- aqueous-phase Sn–O bond scission by HF + H3O⁺ in the SnO2 model cluster Sn(OH)3-OSn(OH)3, 3 additional H2O treated explicitly, pre-associated etchant at 1 mol dm⁻³, initial addition of the new group to the metal as an alternative to the lowest route found: r2SCAN-D4/SMD//B3LYP-D4 (remark: this method missed its lab check; the metal has fewer neighbors than in many solids, so may react far more easily than its film; the metal may hold too few waters; ωB97M-V's barriers on metals are below measured ones; forms with a further bridge, which can be much lower, were left out) Gibbs energy barrier at 25 °C (largest rise from the reactants or any minimum reached first) 44.6 kJ/mol
- the aqueous cleavage of the Si-C bond of SiF3-CH2NH2 (a cluster model of a low-k film, as made or after a plasma) by HF, 3 further explicit waters, etchant at 1 mol/L, associative path: PBE0-D3(BJ)/SMD//B3LYP-D4 (remark: this method missed its lab check) Gibbs energy barrier at 25 °C (largest rise from the reactants or any minimum reached first, even off the path) 116.1 kJ/mol, log10 of the Eyring rate per bond in s⁻¹ (25 °C, 1 mol/L of etchant) -7.5
- acid hydrolysis of the Hf–O bond in the HfO2 cluster model Hf(OH)3-OHf(OH)3 by aqueous H3O⁺, hydrolytic pathway, 1 M etchant, 4 added explicit waters: LC-ωPBE-D3(BJ)/SMD//B3LYP-D4 (remark: this method missed its lab check; the metal has fewer neighbors than in many solids, so may react far more easily than its film; the metal may hold too few waters; ωB97M-V's barriers on metals are below measured ones; forms with a further bridge, which can be much lower, were left out) Gibbs energy barrier at 25 °C (largest rise from the reactants or any minimum reached first) 59.5 kJ/mol, log10 of the Eyring rate per bond in s⁻¹ (25 °C, 1 mol/L of etchant) 2.4
- Si–O bond cleavage in Si(OSiH3)F2-OSiH3 (a cluster model of SiO2) by HF2⁻ in aqueous solution, no added explicit waters, c(etchant) = 1 mol dm⁻³, via an associative pathway: ωB97M-V/SMD//B3LYP-D4 (remark: this method missed its lab check; with so few waters the barrier may be far off) Gibbs energy barrier at 25 °C (largest rise from the reactants or any minimum reached first) 67.9 kJ/mol, log10 of the Eyring rate per bond in s⁻¹ (25 °C, 1 mol/L of etchant) 0.9, log10 of the second-order Eyring rate constant per bond in L mol⁻¹ s⁻¹ (25 °C, dilute limit) 3.3
- Si–N bond cleavage by HF2⁻ at SiF2-NH in the SiF2NH(SiH2NH) ring (silicon nitride cluster model) in aqueous solution, 3 additional explicit water molecules, 1 M etchant, associative mechanism: LC-ωPBE-D3(BJ)/SMD//B3LYP-D4 (remark: this method missed its lab check; rough, as its top isn't a saddle; ωB97M-V's Si-N barriers are far below those from measured etch rates) Gibbs energy barrier at 25 °C (largest rise from the reactants or any minimum reached first) 32.5 kJ/mol, log10 of the Eyring rate per bond in s⁻¹ (25 °C, 1 mol/L of etchant) 7.1
- the aqueous cleavage of the Si-H bond of Si-H on the dimer of a nine-atom cage cut from Si(100) and capped with H (a cluster model of silicon) by OH⁻ with N(CH3)4⁺, 3 further explicit waters, etchant at 1 mol/L, its parts already together, associative path: PBE0-D3(BJ)/SMD//B3LYP-D4 (remark: this method missed its lab check) Gibbs energy barrier at 25 °C (largest rise from the reactants or any minimum reached first) 59.5 kJ/mol, log10 of the Eyring rate per bond in s⁻¹ (25 °C, 1 mol/L of preassociated etchant) 2.4
- the aqueous cleavage of the Ge-Si bond of GeH(OH)2-SiH3 (a cluster model of SiGe) by water (helped by NH3), 3 further explicit waters, etchant at 1 mol/L, associative path: ωB97M-V/C-PCM//B3LYP-D4 (remark: this method missed its lab check; ωB97M-V's barriers for Ge and SiGe are far above those from measured etch rates) Gibbs energy barrier at 25 °C (largest rise from the reactants or any minimum reached first) 119.1 kJ/mol, log10 of the Eyring rate per bond in s⁻¹ (25 °C, 1 mol/L of etchant) -8.1
- the aqueous cleavage of the Si-O bond of Si(OH)2-O in the ring Si(OH)2O(SiH2O) (a cluster model of strained SiO2) by F⁻ with NH4⁺, 3 further explicit waters, etchant at 1 mol/L, its parts already together, associative path: PBE0-D3(BJ)/SMD//B3LYP-D4 (remark: this method missed its lab check) Gibbs energy barrier at 25 °C (largest rise from the reactants or any minimum reached first) 22.5 kJ/mol, log10 of the Eyring rate per bond in s⁻¹ (25 °C, 1 mol/L of preassociated etchant) 8.9
- the aqueous cleavage of the Si-O bond of Si(OH)2F-OSiH3 (a cluster model of SiO2) by H3PO4, no further explicit waters, etchant at 1 mol/L, associative path: ωB97M-V/SMD//B3LYP-D4 (remark: this method missed its lab check) Gibbs energy barrier at 25 °C (largest rise from the reactants or any minimum reached first) 59.8 kJ/mol, log10 of the Eyring rate per bond in s⁻¹ (25 °C, 1 mol/L of etchant) 2.3, log10 of the second-order Eyring rate constant per bond in L mol⁻¹ s⁻¹ (25 °C, dilute limit) 2.3
- Si-C bond rupture in the Si(OH)3-C2H5 model cluster by acid hydrolysis with H3O⁺(aq), representing a pristine or plasma-processed low-k film, microsolvated by 3 extra waters, 1 mol/L etchant, direct reaction without forming an adduct, not the most favorable path found: PBE0-D3(BJ)/SMD//B3LYP-D4 (remark: this method missed its lab check; probably too high, as the hydronium must stay beside the bond) Gibbs energy barrier at 25 °C (largest rise from the reactants or any minimum reached first) 189.4 kJ/mol
- OH⁻/N(CH3)4⁺ attack on the Si–O bond of Si(NH2)3–OSiH3 (SiON cluster model) in water, 3 extra explicit H2O, [preassociated etchant] = 1 M, associative mechanism: r2SCAN-D4/SMD//B3LYP-D4 (remark: this method missed its lab check) Gibbs energy barrier at 25 °C (largest rise from the reactants or any minimum reached first) 55.0 kJ/mol, log10 of the Eyring rate per bond in s⁻¹ (25 °C, 1 mol/L of preassociated etchant) 3.2
- Si–Si bond scission by aqueous OH⁻ in Si(OH)3-Si(GeH3)3 (SiGe cluster model), 3 additional explicit water molecules, 1 M etchant, associative mechanism: PBE0-D3(BJ)/SMD//B3LYP-D4 (remark: this method missed its lab check) Gibbs energy barrier at 25 °C (largest rise from the reactants or any minimum reached first) 64.0 kJ/mol, log10 of the Eyring rate per bond in s⁻¹ (25 °C, 1 mol/L of etchant) 1.6
- the aqueous cleavage of the B-O bond of B(OH)2-OSi(OH)3 (a cluster model of borosilicate glass) by OH⁻, no further explicit waters, etchant at 1 mol/L, associative path: ωB97M-V/SMD//B3LYP-D4 (remark: this method missed its lab check; with so few waters the barrier may be far off) Gibbs energy barrier at 25 °C (largest rise from the reactants or any minimum reached first) 53.4 kJ/mol, log10 of the Eyring rate per bond in s⁻¹ (25 °C, 1 mol/L of etchant) 3.4
- cleavage of the Ta–O bond by H3PO4 in water for the TaO(OH)2-OTaO(OH)2 cluster model of Ta2O5, 1 supplementary explicit water, [etchant] 1 mol/L, the new group coordinating to the metal as the first step: ωB97M-V/C-PCM//B3LYP-D4 (remark: this method missed its lab check; the metal has fewer neighbors than in many solids, so may react far more easily than its film; the metal may hold too few waters; ωB97M-V's barriers on metals are below measured ones; forms with a further bridge, which can be much lower, were left out) Gibbs energy barrier at 25 °C (largest rise from the reactants or any minimum reached first) 79.4 kJ/mol, log10 of the Eyring rate per bond in s⁻¹ (25 °C, 1 mol/L of etchant) -1.1
- the aqueous cleavage of the Ga-N bond of GaF2(H2O)-NHGa(OH)2(H2O) (a cluster model of GaN) by HF with H3O⁺, 3 further explicit waters, etchant at 1 mol/L, its parts already together, a path on which the metal first binds the new group: r2SCAN-D4/SMD//B3LYP-D4 (remark: this method missed its lab check; the metal has fewer neighbors than in many solids, so may react far more easily than its film; the metal may hold too few waters; ωB97M-V's barriers on metals are below measured ones; forms with a further bridge, which can be much lower, were left out) Gibbs energy barrier at 25 °C (largest rise from the reactants or any minimum reached first) 61.0 kJ/mol, log10 of the Eyring rate per bond in s⁻¹ (25 °C, 1 mol/L of preassociated etchant) 2.1
- Ge–O bond cleavage by aqueous F⁻ in Ge(OH)3-OSiH3 (a cluster model of SiGe oxide), 1 extra explicit H2O, 1 M etchant, associative mechanism: ωB97M-V/C-PCM//B3LYP-D4 (remark: this method missed its lab check; with so few waters the barrier may be far off) Gibbs energy barrier at 25 °C (largest rise from the reactants or any minimum reached first) 54.0 kJ/mol, log10 of the Eyring rate per bond in s⁻¹ (25 °C, 1 mol/L of etchant) 3.3
- the aqueous oxidation of the Si-Ge bond of SiH(GeH3)2-GeH3 (a cluster model of SiGe) by H2O2 with F⁻, 3 further explicit waters, etchant at 1 mol/L, its parts already together, multistep oxidation: r2SCAN-D4/SMD//B3LYP-D4 (remark: this method missed its lab check; ωB97M-V's barriers for Ge and SiGe are far above those from measured etch rates) Gibbs energy barrier at 25 °C (largest rise from the reactants or any minimum reached first) 71.4 kJ/mol, log10 of the Eyring rate per bond in s⁻¹ (25 °C, 1 mol/L of preassociated etchant) 0.3
- the aqueous cleavage of the Si-N bond of SiF2-NH in the ring SiF2NH(SiH2NH)3 (a cluster model of silicon nitride) by acid hydrolysis with H3O⁺, 3 further explicit waters, etchant at 1 mol/L, associative path: ωB97M-V/C-PCM//B3LYP-D4 (remark: this method missed its lab check; ωB97M-V's Si-N barriers are far below those from measured etch rates) Gibbs energy barrier at 25 °C (largest rise from the reactants or any minimum reached first) 48.1 kJ/mol, log10 of the Eyring rate per bond in s⁻¹ (25 °C, 1 mol/L of etchant) 4.4
- aqueous cleavage of the Si-Ge bond of Si(OH)2-Ge on an edge of a ten-atom cage cut from silicon and capped with H, as on a (100) face, with Si elsewhere (a cluster model of SiGe) by HF2⁻, 3 additional explicit water molecules, 1 M etchant, associative mechanism: LC-ωPBE-D3(BJ)/SMD//B3LYP-D4 (remark: this method missed its lab check; ωB97M-V's barriers for Ge and SiGe are far above those from measured etch rates) Gibbs energy barrier at 25 °C (largest rise from the reactants or any minimum reached first) 52.4 kJ/mol, log10 of the Eyring rate per bond in s⁻¹ (25 °C, 1 mol/L of etchant) 3.6
- Ti-N cleavage by aqueous HF2⁻ etchant on surface-oxidized Ti nitride (surface cluster model Ti(OH)3-NHTi(OH)3), 3 added explicit waters, c(etchant) = 1 mol/L, via initial addition of the new group to the metal: ωB97M-V/SMD//B3LYP-D4 (remark: this method missed its lab check; the metal has fewer neighbors than in many solids, so may react far more easily than its film; the metal may hold too few waters; ωB97M-V's barriers on metals are below measured ones; forms with a further bridge, which can be much lower, were left out) Gibbs energy barrier at 25 °C (largest rise from the reactants or any minimum reached first) 17.3 kJ/mol, log10 of the Eyring rate per bond in s⁻¹ (25 °C, 1 mol/L of etchant) 9.8
- the aqueous oxidation of the Si-Si bond of Si(OH)3-SiH(SiH3)2 (a cluster model of silicon) by peracetic acid, 3 further explicit waters, etchant at 1 mol/L, multistep oxidation: r2SCAN-D4/SMD//B3LYP-D4 (remark: this method missed its lab check) Gibbs energy barrier at 25 °C (largest rise from the reactants or any minimum reached first) 58.8 kJ/mol, log10 of the Eyring rate per bond in s⁻¹ (25 °C, 1 mol/L of etchant) 2.5
- H3PO4-aided Si-O hydrolysis step in aqueous etching of Hf silicate (cluster model SiF3-OHf(OH)3), plus 3 explicit H2O, etchant conc. 1 M, proceeding associatively on a path other than the lowest found: ωB97M-V/C-PCM//B3LYP-D4 (remark: this method missed its lab check; rough, as a constrained structure stands in for a saddle; the metal has fewer neighbors than in many solids, so may react far more easily than its film; the metal may hold too few waters; forms with a further bridge, which can be much lower, were left out) Gibbs energy barrier at 25 °C (largest rise from the reactants or any minimum reached first) 54.2 kJ/mol
- breaking of the Ge-O bond in a cluster model of SiGe oxide, Ge(OH)3-OSiH3, on reaction with H3PO4 in the aqueous phase, 6 additional explicit water molecules, 1 M etchant, associative mechanism: r2SCAN-D4/SMD//B3LYP-D4 (remark: this method missed its lab check) Gibbs energy barrier at 25 °C (largest rise from the reactants or any minimum reached first) 43.4 kJ/mol, log10 of the Eyring rate per bond in s⁻¹ (25 °C, 1 mol/L of etchant) 5.2
- H3PO4-aided aqueous reaction of water with the SiGe model cluster SiH2(OH)-GeH3 that breaks the Si–Ge bond, plus 3 explicit H2O, etchant conc. 1 M, proceeding associatively on a path other than the lowest found: ωB97M-V/C-PCM//B3LYP-D4 (remark: this method missed its lab check; ωB97M-V's barriers for Ge and SiGe are far above those from measured etch rates) Gibbs energy barrier at 25 °C (largest rise from the reactants or any minimum reached first) 110.6 kJ/mol
- Si–Si hydrolysis of SiH(OH)2-SiH3 (silicon cluster model, aqueous, NH3-assisted), 3 additional explicit water molecules, 1 M etchant, associative mechanism: ωB97M-V/C-PCM//B3LYP-D4 (remark: this method missed its lab check) Gibbs energy barrier at 25 °C (largest rise from the reactants or any minimum reached first) 52.6 kJ/mol, log10 of the Eyring rate per bond in s⁻¹ (25 °C, 1 mol/L of etchant) 3.6
- H3O⁺-mediated hydrolytic rupture of the Hf–N bond of the oxidized hafnium nitride surface model HfF3-NHHf(OH)3 in aqueous acid, hydrolytic pathway, 1 M etchant, 3 added explicit waters: r2SCAN-D4/SMD//B3LYP-D4 (remark: this method missed its lab check; the metal has fewer neighbors than in many solids, so may react far more easily than its film; the metal may hold too few waters; ωB97M-V's barriers on metals are below measured ones; forms with a further bridge, which can be much lower, were left out) Gibbs energy barrier at 25 °C (largest rise from the reactants or any minimum reached first) 70.2 kJ/mol, log10 of the Eyring rate per bond in s⁻¹ (25 °C, 1 mol/L of etchant) 0.5
- cleavage of the Si–N bond by HF in water for the SiF3-N(CH3)2 cluster model of SiCN, plus 3 explicit H2O, etchant conc. 1 M, proceeding associatively on a path other than the lowest found: ωB97M-V/SMD//B3LYP-D4 (remark: this method missed its lab check; rough, as a constrained structure stands in for a saddle; ωB97M-V's Si-N barriers are far below those from measured etch rates) Gibbs energy barrier at 25 °C (largest rise from the reactants or any minimum reached first) 62.8 kJ/mol
- the aqueous oxidation of the Si-Ge bond of Si(OH)3-Ge(SiH3)3 (a cluster model of SiGe) by H2O2, 3 further explicit waters, etchant at 1 mol/L, an alternative to the lowest path found, multistep oxidation: LC-ωPBE-D3(BJ)/SMD//B3LYP-D4 (remark: this method missed its lab check; ωB97M-V's barriers for Ge and SiGe are far above those from measured etch rates) Gibbs energy barrier at 25 °C (largest rise from the reactants or any minimum reached first) 120.7 kJ/mol
- B–O bond scission by H3PO4(aq) in the B(OH)2-OSi(OH)3 cluster model of borosilicate glass, no added explicit waters, c(etchant) = 1 mol dm⁻³, via an associative pathway: ωB97M-V/SMD//B3LYP-D4 (remark: this method missed its lab check) Gibbs energy barrier at 25 °C (largest rise from the reactants or any minimum reached first) 52.2 kJ/mol, log10 of the Eyring rate per bond in s⁻¹ (25 °C, 1 mol/L of etchant) 3.6, log10 of the second-order Eyring rate constant per bond in L mol⁻¹ s⁻¹ (25 °C, dilute limit) 3.6
- B–O bond cleavage in B(OH)F-OSi(OH)3 (a borosilicate glass cluster model) by H2PO4⁻ in aqueous solution, plus 3 explicit H2O, etchant conc. 1 M, proceeding associatively on a path other than the lowest found: PBE0-D3(BJ)/SMD//B3LYP-D4 (remark: this method missed its lab check; rough, as a constrained structure stands in for a saddle) Gibbs energy barrier at 25 °C (largest rise from the reactants or any minimum reached first) 43.4 kJ/mol
- breaking of the silicon-silicon bond in Si(SiH3)F2-SiH3 (a molecular model of silicon) by the HF2⁻ ion in water, no added explicit waters, c(etchant) = 1 mol dm⁻³, via an associative pathway: ωB97M-V/C-PCM//B3LYP-D4 (remark: this method missed its lab check; with so few waters the barrier may be far off) Gibbs energy barrier at 25 °C (largest rise from the reactants or any minimum reached first) 61.3 kJ/mol, log10 of the Eyring rate per bond in s⁻¹ (25 °C, 1 mol/L of etchant) 2.0
- aqueous cleavage of the Si-O bond of Si-OH at a bridgehead of the cage Si(OSiH2O)3SiH (a cluster model of SiO2) by OH⁻, 3 additional explicit water molecules, 1 M etchant, associative mechanism: ωB97M-V/C-PCM//B3LYP-D4 (remark: this method missed its lab check) Gibbs energy barrier at 25 °C (largest rise from the reactants or any minimum reached first) 67.0 kJ/mol, log10 of the Eyring rate per bond in s⁻¹ (25 °C, 1 mol/L of etchant) 1.1